Simulation summary

r²SCAN+rVV10 with HSE06 band edges predicts that P63mc CdSe(11-20) on R-3m RbSmO2(10-14) (remark: 4f levels left out) has a VBO (CdSe relative to RbSmO₂) of 0.16 eV and a CBO (CdSe relative to RbSmO₂) of -3.27 eV.
r²SCAN+rVV10 with HSE06 band edges gives hexagonal BaAgSb(101̄0) covered by tetragonal CdZnTe₂(100) [zincblende (110)] a VBO (CdZnTe₂ relative to BaAgSb) of -1.25 eV and a CBO (CdZnTe₂ relative to BaAgSb) of -0.07 eV.
HSE06 + SOC gives the Al₀.₁₈₇₅In₀.₈₁₂₅P/Ga₀.₁₂₅In₀.₈₇₅P heterojunction, pseudomorphic on InP(001) a CBO (Ga0.125In0.875P relative to Al0.1875In0.8125P) of -0.243 eV, a VBO (Al0.1875In0.8125P relative to Ga0.125In0.875P) of -0.087 eV, a theoretical Eg(In₀.₈₁₂₅Al₀.₁₈₇₅P) of 1.676 eV and a theoretical Eg(In₀.₈₇₅Ga₀.₁₂₅P) of 1.345 eV.
r²SCAN+rVV10 with HSE06 band edges predicts that an Ir(001)/rock salt-structured MgO(001) stack has a Schottky barrier height for electrons of 3.90 eV.
r²SCAN+rVV10 predicts that cation-ordered rock-salt Li₃NbO₄(100)/cubic CaSe(100) has an interfacial work of separation of 0.52 J/m^2, a minimum atom–atom distance between film and substrate of 2.47 Å and a dipole potential step across the interface of -0.68 eV.
r²SCAN+rVV10 predicts that triclinic HfZrO₄(001) [baddeleyite (001)]/rhombohedral CaCO₃(101̄4) has an interfacial work of separation of 1.36 J/m^2, a minimum atom–atom distance between film and substrate of 2.13 Å and a dipole potential step across the interface of 0.64 eV.
r²SCAN+rVV10 predicts that monolayer PdSe₂/NbS₂ has an unrelaxed W_sep of 0.332 J/m^2, an out-of-plane spacing between the 2D layer and the electrode of 2.972 Å, a WF of the contact of 6.286 eV and a change in E_vac after adding the 2D layer of -0.746 eV.
r²SCAN+rVV10 gives tetragonal ZrAl₃(001)/tetragonal TaO₂(110) an interfacial work of separation of 1.78 J/m^2, a minimum atom–atom distance between film and substrate of 1.75 Å and a Φ(ZrAl₃) − Φ(TaO₂) of 0.64 eV.
r²SCAN+rVV10 with HSE06 band edges gives C2/c Ta2O5(100) on R-3 CaSnO3(0001) a VBO (Ta₂O₅ relative to CaSnO₃) of -0.70 eV and a CBO (Ta₂O₅ relative to CaSnO₃) of -0.82 eV.
HSE06 gives I-42d CdSnAs2(100) on I-42d CuInTe2(001), fit 2 (remark: not checked against measurements) a VBO (CdSnAs₂ relative to CuInTe₂) of -0.51 eV and a CBO (CdSnAs₂ relative to CuInTe₂) of -1.15 eV.
r²SCAN with HSE06 band edges predicts that the 6H-SiC(0001̄)–SrGe interface (remark: this method failed its lab check) has a Schottky barrier height for electrons of 1.66 eV and a Schottky barrier height for holes of 1.25 eV.
r²SCAN with HSE06 band edges gives the SiGe(110)–Y₃Au₂ interface (remark: this method failed its lab check) a Schottky barrier height for electrons of 0.64 eV and a Schottky barrier height for holes of 0.40 eV.